crystal	symmetry	case	theory	result
cubic K2PtBr6	Fm-3m	(331) surface, ending in 2 Br (out of KBr3) over KBr (out of KBr3) and Pt	r2SCAN+rVV10	position of filled surface states above the valence band edge 0.12 eV; half the trace of the surface stress tensor (tensile positive) 0.1 N/m
orthorhombic CaGe₂O₅	-	(201) facet, top layer O, then CaGe₂O₂	r2SCAN meta-GGA	position of filled surface states above the valence band edge 0.62 eV; half the trace of the surface stress tensor (tensile positive) 1.3 N/m
strontium fluorapatite (Sr₅(PO₄)₃F)	P6₃/m	(101̄1) facet, top layer half a plane of O, then Sr, half a plane of O and O	r2SCAN meta-GGA	position of filled surface states above the valence band edge 0.27 eV; energy separation of unfilled surface states below the conduction-band bottom 1.20 eV; half the trace of the surface stress tensor (tensile positive) 0.0 N/m
SrSnS₃	Pnma	(101) facet, top layer S, then Sr	r2SCAN meta-GGA	position of filled surface states above the valence band edge 0.26 eV; half the trace of the surface stress tensor (tensile positive) 0.7 N/m
orthorhombic cadmium diphosphide	-	(010) facet, top layer P, then Cd	r2SCAN meta-GGA	position of filled surface states above the valence band edge 0.48 eV; energy separation of unfilled surface states below the conduction-band bottom 0.81 eV; half the trace of the surface stress tensor (tensile positive) 0.5 N/m
SrGe(PO₄)₂	C2/m	(001) facet, top layer half a plane of Sr, then O	r2SCAN meta-GGA	position of filled surface states above the valence band edge 0.22 eV; half the trace of the surface stress tensor (tensile positive) -0.8 N/m
LaSc3(BO3)4	C2/c	(10-2) surface, ending in half a plane of B4O12 over LaSc3	r2SCAN meta-GGA	position of filled surface states above the valence band edge 0.76 eV; energy separation of unfilled surface states below the conduction-band bottom 0.38 eV; half the trace of the surface stress tensor (tensile positive) 0.6 N/m
FeCrO₃	R3̄	(101̄1) facet, top layer O, then Fe	r2SCAN+U	position of filled surface states above the valence band edge 0.86 eV; half the trace of the surface stress tensor (tensile positive) 0.5 N/m
ZnMoF₅	C2/c	(001) facet, top layer half a plane of ZnF, then F	r2SCAN+U	position of filled surface states above the valence band edge 0.93 eV; energy separation of unfilled surface states below the conduction-band bottom 0.31 eV; half the trace of the surface stress tensor (tensile positive) -0.5 N/m
monazite-type strontium chromate	-	(001) facet, top layer O, then 2 O	r2SCAN meta-GGA	position of filled surface states above the valence band edge 0.23 eV; half the trace of the surface stress tensor (tensile positive) 1.0 N/m
aluminum niobate (AlNbO₄)	P2/c	(010) facet, top layer 2 O, then Al	r2SCAN meta-GGA	position of filled surface states above the valence band edge 0.14 eV; half the trace of the surface stress tensor (tensile positive) 2.3 N/m
syngenite K₂Ca(SO₄)₂·H₂O	-	(001) facet, top layer O, then O and S	r2SCAN meta-GGA	position of filled surface states above the valence band edge 0.36 eV; energy separation of unfilled surface states below the conduction-band bottom 0.26 eV; half the trace of the surface stress tensor (tensile positive) 0.1 N/m